Relaxed structures from a DFT study of Bi on P's site in InAl3P4 (P-43m)

They can include metastable forms and reference structures, such as a clean host or a free molecule. Learned potentials proposed many of the starting structures, and made any amorphous part.

A periodic cell (Al18BiIn6P23, charge +4), relaxed in HSE06:
48
Lattice="-5.5794 -5.5794 5.5794 -5.5794 5.5794 5.5794 -5.5794 0 -11.1589" pbc="T T T"
P -7.084 -1.475 -9.642
P -7.181 1.385 -6.924
Al -8.13 -2.541 -5.708
In -5.428 0.141 -5.63
Al -8.495 2.749 -5.53
P -6.857 -1.305 -4.194
P -9.758 1.423 -4.109
Bi -9.314 -3.699 -3.435
Al -8.285 0.065 -2.89
Al -2.782 -0.009 -2.794
Al -5.511 2.712 -2.81
Al -11.166 2.755 -2.814
Al -11.724 -2.49 -2.433
P -7.167 -4.066 -1.701
P -9.637 -1.546 -1.651
P -4.109 -1.476 -1.488
P -15.261 -1.439 -1.468
P -12.645 1.449 -1.507
P -7.01 1.452 -1.481
P -9.752 4 -1.367
Al -8.34 -2.768 0.002
In -5.553 -0.009 -0.048
In -11.229 0.06 -0.004
Al -8.344 2.695 0.024
P -9.591 -4.088 1.445
P -12.542 -1.578 1.364
P -7.01 -1.44 1.404
P -9.666 1.358 1.424
P -4.158 1.462 1.431
P -7.073 4.109 1.444
Al -11.07 2.824 2.66
Al -5.602 -2.764 2.766
Al -8.321 -0.028 2.782
Al -2.873 0.017 2.76
Al -5.592 2.778 2.769
Al -13.548 -0.597 3.184
P -7.062 -4.06 4.111
P -9.699 -1.465 4.062
P -4.147 -1.456 4.114
P -7.037 1.459 4.106
In -5.872 5.338 5.348
In -5.582 0.017 5.545
Al -8.372 2.78 5.544
Al -8.436 -2.794 5.582
In -11.08 -0.137 5.637
P -7.128 -1.376 6.978
P -9.778 1.512 6.975
Al -8.47 0.074 8.316

A periodic cell (Al18BiIn6P23, charge +3, net moment 1 μB), relaxed in HSE06 with forces of up to 0.12 eV/Å left:
48
Lattice="-5.5794 -5.5794 5.5794 -5.5794 5.5794 5.5794 -5.5794 0 -11.1589" pbc="T T T"
P -7.081 -1.463 -9.643
P -7.139 1.421 -6.961
Al -8.134 -2.585 -5.854
In -5.527 0.065 -5.589
Al -8.425 2.772 -5.536
P -7.003 -1.414 -4.147
P -9.722 1.434 -4.138
Bi -9.478 -3.901 -3.876
Al -8.367 0.027 -2.821
Al -2.802 -0.007 -2.8
Al -5.548 2.735 -2.78
Al -11.123 2.769 -2.837
Al -11.507 -2.602 -2.583
P -7.106 -4.069 -1.542
P -9.703 -1.464 -1.503
P -15.236 -1.43 -1.466
P -4.131 -1.446 -1.464
P -12.562 1.431 -1.548
P -7.045 1.452 -1.466
P -9.744 4.047 -1.387
Al -8.394 -2.765 0.014
In -11.156 0.039 0.001
In -5.591 0.004 -0.019
Al -8.354 2.734 0.036
P -12.531 -1.535 1.397
P -7.055 -1.431 1.431
P -4.159 1.485 1.426
P -7.055 4.134 1.449
P -9.667 -4.114 1.457
P -9.7 1.433 1.466
Al -5.609 -2.752 2.745
Al -11.123 2.814 2.743
Al -8.363 0.005 2.793
Al -2.856 0.055 2.755
Al -5.602 2.795 2.774
Al -13.684 -0.387 3.037
P -7.071 -4.046 4.105
P -9.722 -1.442 4.088
P -4.167 -1.415 4.075
P -7.045 1.475 4.118
In -5.883 5.331 5.318
Al -8.438 -2.756 5.577
In -11.162 -0.041 5.572
In -5.597 0.025 5.561
Al -8.392 2.79 5.555
P -7.118 -1.385 6.992
P -9.776 1.5 6.988
Al -8.432 0.075 8.31

A periodic cell (Al18BiIn6P23, charge +2, net moment 2 μB), relaxed in HSE06:
48
Lattice="-5.5794 -5.5794 5.5794 -5.5794 5.5794 5.5794 -5.5794 0 -11.1589" pbc="T T T"
P -7.067 -1.472 -9.664
P -7.118 1.425 -6.965
Al -8.124 -2.62 -5.837
In -5.543 0.041 -5.578
Al -8.409 2.777 -5.538
Bi -9.659 -4.035 -4.062
P -7.008 -1.442 -4.126
P -9.703 1.431 -4.13
Al -8.374 0.004 -2.797
Al -2.792 -0.018 -2.802
Al -5.545 2.74 -2.777
Al -11.111 2.778 -2.839
Al -11.425 -2.626 -2.592
P -7.029 -4.091 -1.457
P -15.244 -1.466 -1.482
P -4.119 -1.45 -1.453
P -12.529 1.424 -1.534
P -7.039 1.444 -1.463
P -9.711 -1.445 -1.449
P -9.72 4.084 -1.415
Al -8.385 -2.779 0.015
In -11.126 0.037 0.031
In -5.585 -0.007 -0.011
Al -8.344 2.752 0.028
P -12.536 -1.52 1.419
P -7.046 -1.444 1.445
P -4.141 1.466 1.427
P -9.672 -4.132 1.46
P -9.681 1.454 1.482
P -7.03 4.123 1.454
Al -5.597 -2.77 2.76
Al -8.355 -0.001 2.801
Al -2.827 0.041 2.757
Al -11.12 2.798 2.779
Al -5.586 2.773 2.775
Al -13.679 -0.277 3.009
P -7.07 -4.079 4.095
P -9.705 -1.455 4.107
P -4.147 -1.428 4.088
P -7.029 1.458 4.13
In -5.79 5.388 5.372
Al -8.406 -2.775 5.578
In -11.136 -0.028 5.591
In -5.585 0.007 5.581
Al -8.379 2.781 5.565
P -7.1 -1.404 7.016
P -9.737 1.49 7.019
Al -8.41 0.054 8.337

A periodic cell (Al18BiIn6P23, charge +2), relaxed in DD-RSH-CAM with forces of up to 0.10 eV/Å left:
48
Lattice="-5.5794 -5.5794 5.5794 -5.5794 5.5794 5.5794 -5.5794 0 -11.1589" pbc="T T T"
P -7.088 -1.482 -9.636
P -7.104 1.446 -6.991
Al -8.193 -2.585 -5.815
In -5.521 0.064 -5.589
Al -8.39 2.762 -5.535
P -7.004 -1.399 -4.151
P -9.713 1.44 -4.131
Bi -9.541 -3.993 -3.96
Al -5.578 -2.77 -2.823
Al -8.364 0.022 -2.806
Al -2.792 -0.009 -2.799
Al -5.54 2.735 -2.777
Al -11.123 2.764 -2.811
Al -11.439 -2.602 -2.648
P -7.107 -4.101 -1.536
P -15.218 -1.454 -1.472
P -4.131 -1.453 -1.469
P -9.715 -1.436 -1.481
P -12.582 1.45 -1.524
P -7.038 1.453 -1.453
P -9.73 4.027 -1.368
Al -8.388 -2.769 -0.013
In -11.157 0.045 0.015
In -5.587 -0.001 -0.012
Al -8.358 2.734 0.051
P -12.517 -1.549 1.413
P -7.063 -1.436 1.434
P -4.146 1.49 1.422
P -9.649 -4.107 1.459
P -9.705 1.446 1.492
P -7.042 4.131 1.457
Al -5.599 -2.743 2.746
Al -8.372 0.002 2.8
Al -2.834 0.069 2.755
Al -5.596 2.792 2.775
Al -13.794 -0.35 2.933
P -7.054 -4.044 4.117
P -9.718 -1.444 4.103
P -4.155 -1.387 4.051
P -7.049 1.48 4.117
In -5.871 5.301 5.323
In -11.192 -0.011 5.546
Al -8.421 -2.742 5.585
In -5.59 0.027 5.561
Al -8.404 2.783 5.564
P -7.125 -1.358 7.002
P -9.783 1.486 6.997
Al -8.426 0.085 8.326

A periodic cell (Al18BiIn6P23), relaxed in DD-RSH-CAM with forces of up to 0.26 eV/Å left:
48
Lattice="-5.5794 -5.5794 5.5794 -5.5794 5.5794 5.5794 -5.5794 0 -11.1589" pbc="T T T"
P -7.08 1.459 -7.009
Al -8.236 -2.637 -5.733
In -11.146 -0.002 -5.578
In -5.545 0.034 -5.604
Al -8.391 2.785 -5.563
Bi -9.689 -4.112 -4.114
P -6.991 -1.409 -4.13
P -9.7 1.455 -4.124
Al -5.578 -2.789 -2.789
Al -8.37 0.006 -2.795
Al -2.798 -0.012 -2.819
Al -11.139 2.786 -2.815
Al -5.547 2.754 -2.79
Al -11.308 -2.638 -2.662
P -4.117 -1.463 -1.467
P -7.033 1.449 -1.46
P -12.571 1.457 -1.491
P -7 -4.125 -1.417
P -9.706 -1.408 -1.417
P -9.696 4.059 -1.408
Al -8.367 -2.781 0.001
In -11.158 0.037 0.045
In -5.576 -0.014 -0.02
Al -8.361 2.748 0.032
P -9.679 -4.126 1.441
P -4.125 1.459 1.41
P -12.567 -1.511 1.456
P -7.04 -1.441 1.451
P -9.693 1.453 1.498
P -7.03 4.104 1.459
Al -2.792 0.037 2.738
Al -5.592 -2.777 2.777
Al -8.365 -0.007 2.806
Al -5.574 2.756 2.767
Al -13.81 -0.155 2.929
P -7.076 -4.114 4.073
P -9.7 -1.461 4.121
P -4.125 -1.4 4.056
P -7.031 1.45 4.128
P -4.114 4.078 4.076
In -5.71 5.448 5.437
Al -8.369 -2.785 5.567
In -11.139 -0.015 5.606
Al -8.39 2.766 5.576
P -7.091 -1.397 7.026
P -9.723 1.467 7.047
P -7.076 4.083 7.035
Al -8.4 0.037 8.374

A periodic cell (Al18BiIn6P23, charge +1, net moment 1 μB), relaxed in DD-RSH-CAM:
48
Lattice="-5.5794 -5.5794 5.5794 -5.5794 5.5794 5.5794 -5.5794 0 -11.1589" pbc="T T T"
P -7.069 -1.48 -9.659
P -7.099 1.448 -6.983
Al -8.214 -2.627 -5.798
In -5.533 0.035 -5.591
Al -8.389 2.779 -5.534
Bi -9.647 -4.079 -4.076
P -7.006 -1.428 -4.145
P -9.699 1.437 -4.124
Al -8.363 -0.002 -2.8
Al -2.794 -0.012 -2.81
Al -5.54 2.742 -2.779
Al -11.11 2.779 -2.812
Al -11.395 -2.634 -2.657
P -7.019 -4.128 -1.452
P -15.236 -1.472 -1.48
P -4.116 -1.463 -1.467
P -9.712 -1.447 -1.459
P -12.55 1.448 -1.512
P -7.033 1.442 -1.459
P -9.697 4.049 -1.388
Al -8.366 -2.789 -0.012
In -11.14 0.028 0.03
In -5.577 -0.013 -0.017
Al -8.348 2.74 0.041
P -9.664 -4.119 1.448
P -12.535 -1.527 1.442
P -7.049 -1.444 1.44
P -4.136 1.477 1.419
P -9.687 1.448 1.496
P -7.029 4.114 1.466
Al -5.591 -2.76 2.76
Al -8.358 -0.006 2.804
Al -2.813 0.059 2.75
Al -11.154 2.79 2.779
Al -5.581 2.776 2.78
Al -13.787 -0.229 2.937
P -4.137 -1.391 4.049
P -7.07 -4.075 4.089
P -9.704 -1.453 4.114
P -7.034 1.463 4.128
In -5.791 5.387 5.38
Al -8.396 -2.764 5.575
In -11.147 -0.014 5.592
In -5.576 0.007 5.574
Al -8.384 2.779 5.576
P -7.112 -1.379 7.015
P -9.735 1.482 7.032
Al -8.402 0.067 8.356

A periodic cell (Al18BiIn6P23, charge +4), relaxed in DD-RSH-CAM:
48
Lattice="-5.5794 -5.5794 5.5794 -5.5794 5.5794 5.5794 -5.5794 0 -11.1589" pbc="T T T"
P -7.085 -1.476 -9.64
P -7.188 1.386 -6.923
Al -8.132 -2.544 -5.711
In -5.428 0.145 -5.63
Al -8.498 2.751 -5.528
P -6.86 -1.307 -4.194
P -9.756 1.425 -4.107
Bi -9.323 -3.712 -3.443
Al -8.285 0.065 -2.889
Al -2.781 -0.009 -2.793
Al -5.51 2.712 -2.81
Al -11.166 2.755 -2.815
Al -11.726 -2.493 -2.434
P -7.17 -4.066 -1.705
P -9.636 -1.551 -1.656
P -4.106 -1.48 -1.491
P -15.258 -1.439 -1.469
P -12.646 1.451 -1.51
P -7.012 1.454 -1.483
P -9.753 3.996 -1.367
Al -8.339 -2.768 0.001
In -5.552 -0.009 -0.048
In -11.227 0.06 -0.007
Al -8.345 2.694 0.024
P -9.586 -4.085 1.449
P -12.541 -1.581 1.363
P -7.012 -1.442 1.407
P -9.664 1.36 1.428
P -4.156 1.465 1.433
P -7.075 4.107 1.445
Al -11.072 2.823 2.66
Al -5.603 -2.764 2.768
Al -8.321 -0.029 2.783
Al -2.873 0.017 2.759
Al -5.592 2.78 2.77
Al -13.549 -0.602 3.183
P -7.063 -4.058 4.112
P -9.697 -1.467 4.06
P -4.144 -1.457 4.109
P -7.039 1.461 4.104
In -5.855 5.355 5.366
In -5.582 0.017 5.545
Al -8.371 2.78 5.544
Al -8.436 -2.794 5.582
In -11.083 -0.133 5.635
P -7.131 -1.376 6.979
P -9.776 1.516 6.977
Al -8.471 0.075 8.316

A periodic cell (Al18BiIn6P23, charge +3, net moment 1 μB), relaxed in DD-RSH-CAM:
48
Lattice="-5.5794 -5.5794 5.5794 -5.5794 5.5794 5.5794 -5.5794 0 -11.1589" pbc="T T T"
P -7.084 -1.464 -9.639
P -7.145 1.423 -6.962
Al -8.135 -2.586 -5.852
In -5.524 0.07 -5.593
Al -8.426 2.773 -5.534
P -7.001 -1.411 -4.146
P -9.72 1.435 -4.136
Bi -9.485 -3.913 -3.877
Al -8.367 0.026 -2.821
Al -2.801 -0.008 -2.799
Al -5.547 2.733 -2.78
Al -11.122 2.769 -2.839
Al -11.51 -2.603 -2.585
P -12.563 1.434 -1.551
P -7.112 -4.067 -1.547
P -9.701 -1.468 -1.508
P -15.231 -1.431 -1.468
P -4.128 -1.449 -1.466
P -7.048 1.453 -1.468
P -9.743 4.042 -1.387
Al -8.395 -2.765 0.013
In -11.156 0.04 0.001
In -5.591 0.004 -0.019
Al -8.354 2.733 0.038
P -12.53 -1.539 1.398
P -7.057 -1.433 1.433
P -4.157 1.488 1.428
P -9.663 -4.112 1.46
P -9.698 1.434 1.47
P -7.057 4.133 1.451
Al -5.609 -2.751 2.746
Al -11.123 2.814 2.743
Al -8.363 0.004 2.794
Al -2.856 0.056 2.754
Al -5.602 2.796 2.775
Al -13.685 -0.392 3.035
P -7.073 -4.043 4.103
P -9.72 -1.444 4.086
P -4.163 -1.416 4.071
P -7.047 1.477 4.116
In -5.877 5.336 5.324
Al -8.437 -2.756 5.577
In -11.164 -0.039 5.57
In -5.597 0.023 5.56
Al -8.391 2.791 5.556
P -7.123 -1.384 6.994
P -9.774 1.503 6.989
Al -8.433 0.077 8.31

A periodic cell (Al18BiIn6P23, charge +2, net moment 2 μB), relaxed in DD-RSH-CAM:
48
Lattice="-5.5794 -5.5794 5.5794 -5.5794 5.5794 5.5794 -5.5794 0 -11.1589" pbc="T T T"
P -7.07 -1.474 -9.661
P -7.122 1.427 -6.965
Al -8.125 -2.62 -5.839
In -5.542 0.041 -5.579
Al -8.41 2.778 -5.537
Bi -9.654 -4.037 -4.059
P -7.011 -1.444 -4.125
P -9.701 1.432 -4.129
Al -8.375 0.004 -2.797
Al -2.791 -0.019 -2.801
Al -5.545 2.739 -2.777
Al -11.11 2.779 -2.84
Al -11.428 -2.626 -2.592
P -7.033 -4.089 -1.461
P -15.24 -1.468 -1.484
P -4.116 -1.453 -1.456
P -9.709 -1.448 -1.453
P -12.529 1.427 -1.538
P -7.042 1.445 -1.465
P -9.718 4.079 -1.415
Al -8.385 -2.779 0.014
In -11.126 0.038 0.031
In -5.585 -0.007 -0.011
Al -8.344 2.75 0.029
P -12.536 -1.524 1.421
P -7.049 -1.445 1.447
P -4.139 1.47 1.428
P -9.669 -4.13 1.463
P -9.679 1.455 1.486
P -7.032 4.122 1.456
Al -5.598 -2.769 2.761
Al -8.355 -0.001 2.803
Al -2.827 0.043 2.755
Al -11.12 2.798 2.779
Al -5.586 2.774 2.776
Al -13.681 -0.28 3.008
P -7.072 -4.076 4.093
P -9.703 -1.458 4.104
P -4.144 -1.427 4.083
P -7.03 1.46 4.128
In -5.786 5.392 5.376
Al -8.405 -2.774 5.578
In -11.136 -0.027 5.59
In -5.584 0.006 5.581
Al -8.378 2.781 5.565
P -7.104 -1.403 7.019
P -9.735 1.494 7.021
Al -8.412 0.056 8.338
